DFT results

[r2SCAN+rVV10] C₁₀H₂₂O₂Sn [P1̄]: mean Bader charge (Sn) = 1.42 e, mean Bader charge (H) = 0.00 e, mean Bader charge (C) = 0.11 e, mean Bader charge (O) = -1.23 e
[r2SCAN+rVV10] C₁₆H₂₀N₁₀O₈Zn [P1̄]: mean Bader charge (Zn) = 1.40 e, mean Bader charge (C) = 0.53 e, mean Bader charge (O) = -1.27 e, mean Bader charge (N) = -0.61 e, mean Bader charge (H) = 0.32 e
[DFT (r2SCAN)] FeVB [Pmma]: mean Bader charge (V) = 1.20 e, mean Bader charge (Fe) = -0.17 e, mean Bader charge (B) = -1.03 e
[DFT (r2SCAN)] Au₁₀BaSb [Pmmm]: mean Bader charge (Ba) = 1.43 e, mean Bader charge (Au) = -0.18 e, mean Bader charge (Sb) = 0.42 e
[DFT (r2SCAN)] Rh₅Zr₃Si₂ [P4/mbm]: mean Bader charge (Zr) = 1.73 e, mean Bader charge (Rh) = -1.16 e, mean Bader charge (Si) = 0.31 e
[r2SCAN+U] K₂FeMo₂O₈·2H₂O [P1̄]: mean Bader charge (K) = 0.89 e, mean Bader charge (Fe) = 1.55 e, mean Bader charge (Mo) = 2.73 e, mean Bader charge (O) = -1.13 e, mean Bader charge (H) = 0.63 e
[DFT (r2SCAN)] YMgZn11 [C2/m]: mean Bader charge (Y) = 1.60 e, mean Bader charge (Mg) = 1.54 e, mean Bader charge (Zn) = -0.29 e
[DFT (r2SCAN)] CuAg8 [I4/mmm]: mean Bader charge (Cu) = 0.12 e, mean Bader charge (Ag) = -0.02 e